First-principles data

At the hybrid DFT (HSE06) level, Ga-site Cu in α-gallium oxide (remark: less sure for a partly filled d or f shell; a charge may not be stable; the carriers may be the host's own; the host's gap may be too narrow; this method missed its lab check) shows an ε(2+/+) − Ev of 0.29 eV and an Ec − ε(2+/+) of 4.35 eV.
According to DFT (r2SCAN), diffusion of interstitial Si in Zr (zirconium) in No. 194 (remark: not checked against measurements) has a highest saddle-point energy along the Si diffusion path relative to bulk Si of 0.84 eV.
At the r²SCAN + Boltzmann transport level, Nb3Be2 in No. 127 (remark: this method missed its lab check; the mean free path is too short for Boltzmann transport to be reliable) shows a ρa(295 K), phonon-limited of 48.1 μΩ cm, an electron-phonon resistivity at 295 K along [001] of 29.1 μΩ cm and a phonon-limited electrical resistivity at 295 K, averaged over directions of 39.5 μΩ cm.
According to scalar-relativistic ωB97M-V, a free pair of neutral cobalt and germanium atoms (lowest state found, E(AB) − E(A) − E(B)) (remark: not checked against measurements) has an interatomic potential energy U(r) at r = 1.2 Å of 35.65 eV, an interatomic potential energy U(r) at r = 1.3 Å of 21.57 eV, an interatomic potential energy U(r) at r = 1.4 Å of 12.89 eV, an interatomic potential energy U(r) at r = 1.5 Å of 7.264 eV, an interatomic potential energy U(r) at r = 1.6 Å of 3.563 eV and an interatomic potential energy U(r) at r = 1.8 Å of -0.149 eV.
According to optB88-vdW//rev-vdW-DF2, CCN on Si-terminated tetragonal MoSi2(112) (remark: the same calculation in rev-vdW-DF2 missed its lab check) has an E_form (ref. CH4(g), NH3(g), H2(g)) of 3.49 eV.
At the one-shot HSE06 on r²SCAN+rVV10 orbitals and geometries level, a freestanding (101)-oriented rutile SnO2 (P42/mnm) film 6 cation layers thick (bare slab subjected to a biaxial strain of +2%) (remark: not checked against measurements) shows a surface energy per unit area (mean of both faces, relative to the equally strained crystal) of 1.7 J/m², an energy relative to the bulk rutile (P42/mnm) phase without strain of 524.8 meV per cation and an energy of the equally strained crystal that it was cut from relative to the bulk rutile (P42/mnm) phase without strain of 29.5 meV per cation.
At the LAK with a full core hole on r²SCAN geometries level, an O atom (neighbours Ga at 1.78 Å (which has 4 O), Zn at 2.02 Å (4 O), In at 2.18 Å (5 O); 2.22 Å from the defect) at an O vacancy (charge +2; the missing O was bonded to 2 In and 1 Ga; nearest metals In at 2.5 Å, In at 2.6 Å, Ga at 2.6 Å, Ga at 3.2 Å and Zn at 3.2 Å) in amorphous InGaZnO4 (cooled at 3 K/ps) (remark: such values missed their lab check; a learned potential made the glass) shows a ΔE_onset (O K-edge XAS, relative to the same atom without the defect) of -1.06 eV and a shift in the center of gravity of the O K-edge absorption relative to the same atom without the defect of 0.06 eV.
According to DFT (PBEsol), randomly placed Ru vacancies in RuAl in Pm-3m (6.1 per 100 lattice sites, or 12% of the Ru sites) has a minimum interatomic distance r_min for Ru-Ru pairs of 2.89 Å, a shortest Ru–Al distance of 2.49 Å and a minimum interatomic distance r_min for Al-Al pairs of 2.85 Å.
At the HSE06 ΔSCF on r²SCAN geometries level, As on Si's site next to Hf on Si's site in alpha-quartz SiO2 in P3221 (charge +1, atom: As with 4 O at 1.67 to 1.68 Å, part of the defect) (remark: such values missed their lab check) shows an As 3d binding energy minus that of arsenic substituting for silicon in charge state +1 of -0.34 eV.
According to rev-vdW-DF2, CH3O(ads) on Mo(321) (periodic surface cell of 1.11 square nanometres) has an eΦ at an adsorbate coverage of 0.9 per nm² of 4.14 eV, an average Bader charge per adsorbate at a coverage of 0.9 nm⁻² of -0.60 e, an eΦ at an adsorbate coverage of 3.6 per nm² of 3.54 eV, an average Bader charge per adsorbate at a coverage of 3.6 nm⁻² of -0.60 e, an eΦ at an adsorbate coverage of 5.4 per nm² of 3.30 eV and an average Bader charge per adsorbate at a coverage of 5.4 nm⁻² of -0.58 e.
According to r²SCAN+rVV10, the reaction Mo(CO)6 → Mo(CO)5* + CO at a full inhibitor layer of 1,2,4-triazole (bound by triazole + OH* → C2H2N3* + H2O; 2.7 per nm²) on a-Al2O3 with an OH site density of 7.2 sites/nm² (1.11 nm² periodic slab model) (remark: not checked against measurements; one patch of a glass that a learned potential made; the slab has a lower form) has a saddle-point energy relative to the isolated reactants of 0.75 eV, an ETS − EIS, with the adsorbed state as initial state (IS) of 1.54 eV, a ΔE, separated reactants → adsorbed products of 0.28 eV and a reaction energy between isolated reactants and isolated products of 0.60 eV.
According to CCSD(T)//ωB97X-D3(BJ), the electron-attachment-induced fragmentation of vapor-phase PtO3 into PtO2⁻ and neutral O (remark: not checked against measurements; some of this molecule's thresholds have a large triples correction) has a minimum energy thermochemically required for the reaction at 0 K of -0.52 eV.